DFT results

(010) In$_{2}$GaP$_{2}$As surface [Imm2, #44], 6.2-Å-thick slab; PBE+D3(BJ); VBM depth below vacuum: 5.01 eV
FeSiO3 [C2/c], (001) surface, 5.0 Å film; LDA; VBM depth below vacuum: 5.50 eV
(110) ordered In$_{0.5}$Al$_{0.5}$N surface [I-42d, #122], 6.7-Å-thick slab; PBE; VBM depth below vacuum: 5.21 eV
SnPt$_{2}$S$_{6}$ [P-31m, #162], 2D sheet, 2L; PBE+D3(BJ); VBM depth below vacuum: 6.13 eV
(10-10) wurtzite ZnS surface, 9.8-Å-thick slab; PBE; VBM depth below vacuum: 5.94 eV; vs measured: ZnS (phase not stated): ionisation energy 7.5 eV (photothreshold)
BiSbSe$_{2}$Te [R3m, #160], 2D sheet, layer number N = 1; SCAN; VBM depth below vacuum: 5.77 eV
PbSe, (001) surface slab, thickness: approx. 9 Å; PBEsol; VBM depth below vacuum: 4.45 eV
SrSiN2 [P21/c], (010) surface, 7.3 Å film; HSE06@PBE; VBM depth below vacuum: 4.36 eV
W2Te3S [Cm], sheet, 1 layer; LDA; VBM depth below vacuum: 5.06 eV
(100) o-HfO$_{2}$ surface [Pca2$_{1}$, #29], 5.2-Å-thick slab; AM05; VBM depth below vacuum: 7.17 eV
WSeTe [P63mc], sheet, 1 layer; r2SCAN (remark: doubtful); VBM depth below vacuum: 5.47 eV
Hf$_{6}$S$_{10}$TeSe, 2D sheet; PBE; VBM depth below vacuum: 5.69 eV
(010) CaCd$_{2}$C$_{3}$N$_{6}$ surface [C2/m, #12], 5.3-Å-thick slab; SCAN; VBM depth below vacuum: 5.39 eV
Y2Te2S, sheet; HSE06@PBE; VBM depth below vacuum: 6.11 eV
Ga2AsP [Cm], (010) surface, 11.7 Å film; PBE+D3(BJ); VBM depth below vacuum: 5.19 eV
ZrO$_{2}$, (010) surface slab, approximately 8 Å thick, with W on the outermost Zr sites; HSE06@PBE; VBM depth below vacuum: 6.12 eV
orthorhombic tridymite (SiO2) [C2221], (110) surface, 13.2 Å film; TPSS; VBM depth below vacuum: 6.54 eV; vs measured: SiO2 (amorphous): ionisation energy 9.4 eV
V$_{2}$MoO$_{8}$ [Cm, #8], 2D sheet, layer number N = 1; LDA (remark: doubtful); VBM depth below vacuum: 8.44 eV
(11-20) InGaPAs surface [R3m, #160], 6.2-Å-thick slab; PBE; VBM depth below vacuum: 5.13 eV
(010) Ga$_{3}$AsSb$_{2}$ surface [Imm2, #44], 12.9-Å-thick slab; LDA; VBM depth below vacuum: 4.76 eV
Sb$_{2}$Se$_{3}$, I substituting for Se (site 1 of 3) in a sheet, doped with 8.33% iodine; WC (remark: doubtful); VBM depth below vacuum: 4.40 eV
(11-20) Ga$_{4}$P$_{2}$AsSb surface [R3m, #160], 8.1-Å-thick slab; r2SCAN; VBM depth below vacuum: 5.19 eV
ordered Sn$_{0.75}$Ge$_{0.25}$Se$_{2}$ [P-3m1, #164], 2D sheet, 2L; r2SCAN+D3(BJ); VBM depth below vacuum: 6.15 eV
1T-SnSSe, 2D sheet, layer number N = 1; PBEsol+D3(BJ)+SOC (remark: doubtful); VBM depth below vacuum: 6.16 eV